[r2SCAN] Ru3V (10-10) surface (P63/mmc, hexagonal), thickness t = 14.0 Å: E_surf = 2.54 J/m²
[r2SCAN] Al5Pd2Ba (010) surface (Immm, orthorhombic), thickness t = 11.0 Å: E_surf = 1.17 J/m²
[r2SCAN+rVV10] fcc Zr (110) surface, thickness t = 14.2 Å (remark: doubtful: it includes the strain energy of another functional's geometry): E_surf = 1.92 J/m²; vs lab value: Zr (α (hcp), P63/mmc): mean surface energy 1.9 J/m²
[r2SCAN] Ta5W4Al (P4/mmm), (110) surface, 4.6 Å film: E_surf = 2.82 J/m²
[EAM (force field)] Cu8Au (101) surface (I4/mmm, tetragonal), thickness t = 9.9 Å: E_surf = 1.49 J/m²
[r2SCAN] CsCl-type CaPd (Pm-3m), (110) surface, 12.3 Å film: E_surf = 0.80 J/m²
[LDA+U] PuCl3 (0001) surface (P63/m, hexagonal), thickness t = 6.2 Å: E_surf = 0.37 J/m²
[HISS] CuNiCo (110) surface (P4mm, tetragonal), thickness t = 3.5 Å (remark: doubtful: it includes the strain energy of another functional's geometry): E_surf = 1.35 J/m²
[r2SCAN] Sc2Ni6Si (P-3m1), (0001) surface, 5.3 Å film: E_surf = 1.74 J/m²
[BEEF-vdW] Ba2InPbP (P21/m), (010) surface, 9.5 Å film (remark: doubtful: it includes the strain energy of another functional's geometry): E_surf = 0.58 J/m²
[r2SCAN] AlRuVTa (110) surface (F-43m, cubic), thickness t = 6.6 Å: E_surf = 2.63 J/m²
[r2SCAN] PtSrTeO6 (11-20) surface (P312, trigonal), thickness t = 10.5 Å: E_surf = 1.58 J/m²
[r2SCAN] Mo4C3 (R3m), (11-20) surface, 7.5 Å film: E_surf = 2.70 J/m²
[SevenNet-l3i5 (machine-learned potential)] TiVN (P21/c), (100) surface, 10.0 Å film: E_surf = 1.88 J/m²
[rev-vdW-DF2] Mg2Rh3In (P4/mmm), (110) surface, 6.6 Å film (remark: doubtful: it includes the strain energy of another functional's geometry): E_surf = 1.71 J/m²
[PBEsol] Pd2Ba3Ge4 (110) surface (C2/m, monoclinic), thickness t = 7.9 Å: E_surf = 0.81 J/m²